Calculated properties

r2SCAN gives Sr4Au5Zn2 (P2/m) a reflectance at 450 nm of 50 %, a reflectance at 550 nm of 50 %, a reflectance at 633 nm of 51 % and a reflectance at 650 nm of 53 %.

r2SCAN gives Pd4Ag4Au (I4/mmm) a reflectance at 450 nm of 53 %, a reflectance at 550 nm of 59 %, a reflectance at 633 nm of 60 % and a reflectance at 650 nm of 61 %.

r2SCAN predicts that La4Rh3Ga (Pmm2) has a reflectance at 450 nm of 52 %, a reflectance at 550 nm of 55 %, a reflectance at 633 nm of 54 % and a reflectance at 650 nm of 54 %.

r2SCAN gives Ni2CuZn4 (I4/mmm) a reflectance at 450 nm of 53 %, a reflectance at 550 nm of 57 %, a reflectance at 633 nm of 61 % and a reflectance at 650 nm of 61 %.

r2SCAN gives RhAu2Ga8 (C2/m) a reflectance at 450 nm of 68 %, a reflectance at 550 nm of 72 %, a reflectance at 633 nm of 73 % and a reflectance at 650 nm of 73 %.

r2SCAN predicts that Ba2Au4InGa3 (P-4m2) has a reflectance at 450 nm of 65 %, a reflectance at 550 nm of 67 %, a reflectance at 633 nm of 68 % and a reflectance at 650 nm of 68 %.

r2SCAN predicts that IrInGa (Pnma) has a reflectance at 450 nm of 44 %, a reflectance at 550 nm of 47 %, a reflectance at 633 nm of 49 % and a reflectance at 650 nm of 51 %.

r2SCAN gives Y3MgCu2AgIn2 (Amm2) a reflectance at 450 nm of 49 %, a reflectance at 550 nm of 54 %, a reflectance at 633 nm of 57 % and a reflectance at 650 nm of 56 %.

r2SCAN gives TaW4Mo3 (Pmmm) a reflectance at 450 nm of 55 %, a reflectance at 550 nm of 56 %, a reflectance at 633 nm of 59 % and a reflectance at 650 nm of 59 %.

r2SCAN predicts that Sr2Au2Ga3 (C2/m) has a reflectance at 450 nm of 46 %, a reflectance at 550 nm of 59 %, a reflectance at 633 nm of 63 % and a reflectance at 650 nm of 62 %.

r2SCAN gives ScZrCu4Ga2 (P-6m2) a reflectance at 450 nm of 49 %, a reflectance at 550 nm of 50 %, a reflectance at 633 nm of 45 % and a reflectance at 650 nm of 43 %.

r2SCAN predicts that Mo2Pd5Pt5 (C2/m) has a reflectance at 450 nm of 70 %, a reflectance at 550 nm of 71 %, a reflectance at 633 nm of 71 % and a reflectance at 650 nm of 71 %.